DFT results

scalar-relativistic r²SCAN gives an isolated pair of neutral Ne and Se atoms (lowest electronic state found, spin-unrestricted) a ⟨S²⟩ at 1.6 Å of 0.00, a ⟨S²⟩ at 1.8 Å of 0.00, a ⟨S²⟩ at 2 Å of 2.01, a ⟨S²⟩ at 2.2 Å of 2.01, a ⟨S²⟩ at 2.4 Å of 2.01 and a ⟨S²⟩ at 2.6 Å of 2.01. r²SCAN gives an In atom (bonded to 5 O and 1 H; to 6 O without the defect; 2.25 Å from the defect) at an O vacancy holding one H (charge -1; as H on metal; the missing O was bonded to 3 In and 1 Ga; nearest metals Ga at 1.5 Å, Zn at 1.9 Å, Ga at 2.2 Å, Zn at 3.2 Å and Ga at 3.3 Å) in non-crystalline InGaZnO<sub>4</sub> (remark: not checked against measurements; a learned potential made the glass; metals trap two of the electrons, and in HSE06 such forms are almost never as stable as charge +1; without the cell's charged background, about 0.2 eV higher per unit of positive charge; with the core hole its sign may differ) a ΔE<sub>B</sub>(In 1s, initial state) with respect to the pristine-film In average of 0.25 eV and an In 1s binding energy shift in the initial-state approximation, relative to the same atom without the defect of 0.37 eV.